clean (100) surface of germanium with p(2×2) ordering of buckled dimers, surface Ge atom (bonded to 3 Ge, and to Ti of the adsorbate; 0.4 Å below the adsorbate-free surface's top heavy atom) beside the adsorbed product of the step TiCl4 → TiCl3* + Cl*, at a coverage of 0.78/nm² | PBEsol ΔSCF on r²SCAN+rVV10 geometries (remark: its lab check passed, but had no case like this; a 3p hole stands in for the 3d one; the product may have lower forms) | EB(Ge 3d5/2) (adsorbate-free surface E_vac = 0, calibrated to one experimental line): 33.60 eV | Ge 3d5/2 binding energy shift relative to the substrate peak: -0.22 eV
bare Si0.5Ge0.5(100), with buckled dimers (p(2×2)), surface Ge atom (bonded to 3 Si, and to Al of the adsorbate; 0.4 Å below the adsorbate-free surface's top heavy atom) beside intact adsorbed AlCl3, coverage 0.82 per nm² | PBEsol ΔSCF on r²SCAN+rVV10 geometries (remark: its lab check passed, but had no case like this; one random arrangement of the alloy; a 3p hole stands in for the 3d one) | EB(Ge 3d5/2) (adsorbate-free surface E_vac = 0, calibrated to one experimental line): 33.84 eV | Ge 3d5/2 binding energy shift relative to the substrate peak: -0.09 eV